CdI2-type TiTe2 was studied in LDA, where its D(E) averaged from about 0.2 eV below to about 0.2 eV above EF equals 0.467 states/eV per atom and its mean Fermi velocity ⟨vF⟩ equals 4.661 10⁵ m/s. HfReS3Se [P3m1] (on the lattice of MoReS3Se) was studied in LDA, where its D(E) averaged from about 0.2 eV below to about 0.2 eV above EF equals 0.843 states/eV per atom. Within vdW-DF, cubic calcium silicide CaSi2 [Fm-3m] is found to have a D(E) averaged from about 0.2 eV below to about 0.2 eV above EF of 0.490 states/eV per atom and an energy per atom referenced to the R-3m structure of 810.8 meV/atom. MgAg4Sb2 [R-3m] was studied in vdW-DF-C09, where its D(E) averaged from about 0.2 eV below to about 0.2 eV above EF equals 0.209 states/eV per atom. Within r2SCAN, hexagonal Ti7Nb2 intermetallic [P-6m2] is found to have a D(E) averaged from about 0.2 eV below to about 0.2 eV above EF of 1.206 states/eV per atom. trigonal Ti3Se2Te4 [P3m1] was studied in PBE, where its D(E) averaged from about 0.2 eV below to about 0.2 eV above EF equals 0.420 states/eV per atom. L12 PdCu3 [Pm-3m] (on the lattice of AuCu3) was studied in PBEsol, where its D(E) averaged from about 0.2 eV below to about 0.2 eV above EF equals 0.366 states/eV per atom, its Hill shear modulus equals 47.37 GPa, its VRH Young's modulus equals 127.3 GPa, its c11 equals 170.9 GPa, its c12 equals 118.5 GPa and its c44 equals 70.37 GPa. tetragonal strontium nickel arsenide SrNi2As2 [I4/mmm] (under biaxial strain of +3% in the (001) plane) was studied in PBEsol, where its D(E) averaged from about 0.2 eV below to about 0.2 eV above EF equals 0.549 states/eV per atom. Within GFN1-xTB (tight binding), trigonal Ge7C [P3m1] is found to have a D(E) averaged from about 0.2 eV below to about 0.2 eV above EF of 0.132 states/eV per atom, a c11 of 85.79 GPa, a c12 of 119.2 GPa, a c13 of 56.47 GPa, a c33 of 157.9 GPa and a c44 of 22.85 GPa. Within r2SCAN, fcc Cu is found to have a D(E) averaged from about 0.2 eV below to about 0.2 eV above EF of 0.286 states/eV per atom and a mean Fermi velocity ⟨vF⟩ of 11.63 10⁵ m/s. Within r2SCAN, trigonal iron iridium nickel silicide FeIr3Ni2Si3 [P3m1] is found to have a D(E) averaged from about 0.2 eV below to about 0.2 eV above EF of 0.480 states/eV per atom, a degree of spin polarisation around EF of -14.09 % and a highest spin magnetic moment among all atomic sites of 2.461 μ_B. Within PBEsol, B2 AuZn (at 12 gigapascals) is found to have a D(E) averaged from about 0.2 eV below to about 0.2 eV above EF of 0.224 states/eV per atom, a mean Fermi velocity ⟨vF⟩ of 14.87 10⁵ m/s and a Tm of 1236 K. As measured, AuZn (Pm-3m) at ambient pressure has a melting point of 760 °C. Within PBEsol, trigonal K2Sn2CS [P3m1] is found to have a D(E) averaged from about 0.2 eV below to about 0.2 eV above EF of 0.758 states/eV per atom. IrPt3Si4 [Pm] was studied in optB86b-vdW, where its D(E) averaged from about 0.2 eV below to about 0.2 eV above EF equals 0.241 states/eV per atom. tetragonal lanthanum nickel germanide LaNi2Ge2 [I4/mmm] was studied in vdW-DF-cx, where its D(E) averaged from about 0.2 eV below to about 0.2 eV above EF equals 0.814 states/eV per atom. Within PBEsol, tetragonal copper iron tin selenide Cu2FeSnSe4 [I-42m] (-0.5% axial strain in the [110] direction) is found to have a D(E) averaged from about 0.2 eV below to about 0.2 eV above EF of 0.455 states/eV per atom, a degree of spin polarisation around EF of -44.84 %, a highest spin magnetic moment among all atomic sites of 2.978 μ_B, an E_strain of 0.120 meV/atom and a uniaxial stress (+ tensile, − compressive) of -0.301 GPa.